GaB2As2Sb [I-4m2, tetragonal] | DFT-PBEsol | volume per atom: 17.9 Å3/atom
V4LiCuC2 [P-6m2, hexagonal], same cell size and shape as V4AuCuC2 | DFT-PBEsol (remark: doubtful: the average over energy may be far from the value at the Fermi level itself, and can even change the other way) | DOS within ~0.2 eV of EF: 0.793 states/eV per atom
Rb2AuCl [P4/mmm, tetragonal] | DFT-PBEsol | θD from elastic constants: 148.4 K
D019 Ti3In | r2SCAN-L | volume per atom: 18.0 Å3/atom
HfTa2W3 [Cmm2, orthorhombic], same cell size and shape as TiTa2W3 | HISS+SOC | calculated band gap Eg: 0.00 eV
Sr2AuAs [Fm-3m, cubic] | RPA@r2SCAN | formation energy from the elements: -1.07 eV per atom
HfRuCu4 [F-43m] | SCAN | DOS within ~0.2 eV of EF: 0.823 states/eV per atom
ordered MgS0.8Te0.2 [I-4m2, tetragonal], -1% equibiaxial strain in (001) | DFT-HSE06 | calculated Eg (direct): 2.797 eV
PN2Br5 [P1] | rev-vdW-DF2 | hole effective mass mh* harmonically averaged over directions: 3.134 m_0
ScInZr2N4 [Cmmm] | DFT-PBEsol | formation energy from the elements: -1.35 eV per atom
PtSSe [C2/m, monoclinic], +2.4% equibiaxial strain in (100) | r2SCAN+D3(BJ) | volume per atom: 21.8 Å3/atom
Ca2Ir2ZnSi [P4mm] | TM (remark: doubtful: it includes the strain energy of another functional's geometry) | formation energy from the elements: -0.54 eV per atom
NbRhGe [F-43m, cubic] | DFT-PBEsol | formation energy from the elements: -0.59 eV per atom
ZrAuAl [F-43m] | PBEsol0 | calculated band gap Eg: 1.48 eV
Na2YLiI5Br [P1, triclinic] | PET-OMat-S (machine-learned potential) (remark: without LO-TO splitting) | top zone-centre optical mode: 212 cm-1
Cd4ZnS3Se2 [Imm2, orthorhombic] | DFT-r2SCAN | unit cell dimension a: 4.135 Å | b: 20.95 Å | lattice constant c: 5.852 Å | ρ_calc: 5.039 g cm⁻³ | average nearest-neighbor distance: 2.489 Å